Q: What does MS1 give for trigonal scandium copper indium oxide Sc2CuInO5 (P3m1) (at 3 GPa)?
A: The V/N is 12.2 Å³/atom.

Task: estimate the SG4 result for hexagonal magnesium indium tin oxide MgIn2SnO6 (P-6m2).
Answer: V/N 12.7 Å³/atom

Q: What does HSE06 hybrid DFT give for monoclinic MgHgZnCdS4 (Cm)?
A: The V/N is 23.4 Å³/atom.

Q: What does DFT (PBEsol) give for CuIn2BiSe2 (I-4m2)?
A: The V/N is 28.3 Å³/atom.

Task: estimate the HSE12s result for hexagonal scandium cobalt gallium germanide Sc3CoGa3Ge2 (P-62m) (+1.5% uniaxial strain along [1-100]).
Answer: V/N 16.8 Å³/atom

Q: What does r2SCAN meta-GGA give for tetragonal Hf-Pt-Zn compound HfPt3Zn2 (P4/mmm) (remark: doubtful: it relaxed to a cell whose proportions differ from the given one's by over 8%)?
A: The V/N is 15.4 Å³/atom.

Q: What does MACE-MPA-0 (machine-learned potential) give for tetragonal Fe-Co-Ni compound Fe4CoNi15 (P4/mmm)?
A: The V/N is 11.1 Å³/atom.

Task: estimate the PET-OMAD-S (machine-learned potential) result for La2LuScGa4 (P4/mmm).
Answer: V/N 22.2 Å³/atom